Calculated properties

1. Be5Pd intermetallic (space group No. 216): PBE density of states within about 0.2 eV of the Fermi level 0.147 states/eV per atom, shear modulus (Hill average) 130.0 GPa, Young's modulus (Hill average) 302.2 GPa, elastic constant C11 337.4 GPa, elastic constant C12 54.92 GPa, elastic constant C44 123.1 GPa